Computed values

SrAs2O6 (space group P-31m), Si substituting for As, 1 in 6
functional: AM05
net magnetic moment of the simulation cell (spin only): 1 μB
largest local spin magnetic moment μ_spin: 0.128 μB

ordered Al0.25In0.25Ga0.5P0.75As0.25 (space group Pm, no. 6), point defect Vac_As (q = 0), 32-atom cell
functional: PBE+D3
remark: doubtful
net magnetic moment of the simulation cell (spin only): 0.154 μB
largest local spin magnetic moment μ_spin: 0.043 μB

Suzuki phase Na6CdCl8, point defect Cd_Na (q = 0), 30-atom cell
functional: GGA-PBE
remark: doubtful: the moment doesn't fit the electron count, so bands are partly filled on this k-mesh
net magnetic moment of the simulation cell (spin only): 0.890 μB
largest local spin magnetic moment μ_spin: 0.313 μB

ordered Ga0.5Al0.5Se0.75S0.25 (space group P3m1, no. 156), point defect Cl_S (site 1 of 2), 12.5% Cl
functional: r²SCAN+D3(BJ)
net magnetic moment of the simulation cell (spin only): 1 μB
largest local spin magnetic moment μ_spin: 0.054 μB

ordered Hf0.25Zr0.5Ti0.25O2 (space group I-4, no. 82), point defect Vac_Zr (q = 0) (4-fold site), 24-atom cell
functional: GGA-PBEsol
net magnetic moment of the simulation cell (spin only): 4 μB
largest local spin magnetic moment μ_spin: 0.411 μB

Sn2S3Se (space group P2/m), Bi substituting for Se, 1 in 4
functional: RPBE+D3
remark: doubtful
net magnetic moment of the simulation cell (spin only): 0.277 μB
largest local spin magnetic moment μ_spin: 0.068 μB

InGa4AlP6 (space group P3m1), neutral Ga vacancy (site 1 of 4), 36-atom cell
functional: GGA-PBE
remark: doubtful: the moment doesn't fit the electron count, so bands are partly filled on this k-mesh
net magnetic moment of the simulation cell (spin only): 0.851 μB
largest local spin magnetic moment μ_spin: 0.092 μB

zinc monosulfide (space group Cmc21, no. 36), point defect As_S, under -1% of biaxial strain in the (10-10) plane, 6.25% As
functional: PBE+D3
net magnetic moment of the simulation cell (spin only): 0.926 μB
largest local spin magnetic moment μ_spin: 0.459 μB

Mg3SeTe2 (space group I-4m2, no. 119), point defect Mn_Mg (next to 2 Se and 2 Te), 6.67% Mn
functional: LAK
net magnetic moment of the simulation cell (spin only): 5 μB
largest local spin magnetic moment μ_spin: 4.416 μB

ZrSnSe4 (space group P-3m1, no. 164), point defect Ga_Sn, 1 in 4
functional: r²SCAN+D3(BJ)
remark: doubtful: the moment doesn't fit the electron count, so bands are partly filled on this k-mesh
net magnetic moment of the simulation cell (spin only): 0.882 μB
largest local spin magnetic moment μ_spin: 0.076 μB

tetragonal silver gallium disulfide, point defect Ag_Ga (q = 0), 32-atom cell
functional: revPBE
remark: doubtful: the moment doesn't fit the electron count, so bands are partly filled on this k-mesh
net magnetic moment of the simulation cell (spin only): 0.603 μB
largest local spin magnetic moment μ_spin: 0.055 μB

ordered HfSn0.5Si0.5O4 (space group I-4m2, no. 119), point defect Bi_Hf (4-fold site), 1 in 4
functional: GGA-PBE
remark: doubtful
net magnetic moment of the simulation cell (spin only): 0.000 μB
largest local spin magnetic moment μ_spin: 0.000 μB

SnSiO4 (space group P21), N substituting for O (site 7 of 8), 1 in 16
functional: WC
net magnetic moment of the simulation cell (spin only): 1 μB
largest local spin magnetic moment μ_spin: 0.291 μB

NiBr2 (space group R-3m), In substituting for Ni, 25% In
functional: GGA-PBEsol
net magnetic moment of the simulation cell (spin only): 5.016 μB
largest local spin magnetic moment μ_spin: 1.259 μB

ordered Cd0.5Zn0.5S (space group P3m1, no. 156), point defect Vac_Zn (q = 0), 36-atom cell
functional: r²SCAN
remark: doubtful: the moment doesn't fit the electron count, so bands are partly filled on this k-mesh
net magnetic moment of the simulation cell (spin only): 1.5 μB
largest local spin magnetic moment μ_spin: 0.178 μB

H2CdO2 (space group P-3m1), Ag substituting for Cd, under +1% of biaxial strain in the (0001) plane (on the ordered crystal's own axes), 1 in 6
functional: SCAN
net magnetic moment of the simulation cell (spin only): 1 μB
largest local spin magnetic moment μ_spin: 0.494 μB

ordered In0.5Ga0.5AlO3 (space group R3, no. 146), point defect Vac_Al (q = 0) (site 1 of 2), 40-atom cell
functional: PBE+D3(BJ)
net magnetic moment of the simulation cell (spin only): 3 μB
largest local spin magnetic moment μ_spin: 0.343 μB

ordered W0.75Mo0.25S0.5Se1.5 (space group P3m1, no. 156), point defect S_W (q = 0) (site 2 of 3), 36-atom cell
functional: PBE+D3(BJ)
remark: doubtful
net magnetic moment of the simulation cell (spin only): 0.132 μB
largest local spin magnetic moment μ_spin: 0.036 μB

BiSbSTe2, point defect Pb_Bi in a sheet, 1 in 4
functional: HSE
remark: doubtful
net magnetic moment of the simulation cell (spin only): 0.499 μB
largest local spin magnetic moment μ_spin: 0.053 μB

MgPbO3 (space group R3c, no. 161), point defect Ag_Mg, 25% Ag
functional: r²SCAN
net magnetic moment of the simulation cell (spin only): 1.048 μB
largest local spin magnetic moment μ_spin: 0.470 μB

Bi2FeAlO6 (space group R3), Sn substituting for Bi (site 2 of 2), 1 in 8
functional: r²SCAN
remark: not the ground state
net magnetic moment of the simulation cell (spin only): 19 μB
largest local spin magnetic moment μ_spin: 4.085 μB

ordered Ge0.25Si0.75O2 (space group Cmmm, no. 65), point defect Vac_Si (q = 0) (site 1 of 2), 24-atom cell
functional: GGA-PBE
remark: doubtful: the moment doesn't fit the electron count, so bands are partly filled on this k-mesh
net magnetic moment of the simulation cell (spin only): 3.656 μB
largest local spin magnetic moment μ_spin: 0.317 μB

ordered W0.5Mo0.5S1.75Te0.25 (space group P3m1, no. 156), point defect Vac_Mo (q = 0) (next to 3 S and 3 Te), 36-atom cell
functional: GGA-PBE
net magnetic moment of the simulation cell (spin only): 0.080 μB
largest local spin magnetic moment μ_spin: 0.019 μB

Mg2Zn2S3Se (space group P3m1), P substituting for Se, 1 in 4
functional: HSEsol
remark: doubtful: the k-mesh, or the interpolation on it, may be too coarse
net magnetic moment of the simulation cell (spin only): 0.000 μB
largest local spin magnetic moment μ_spin: 0.000 μB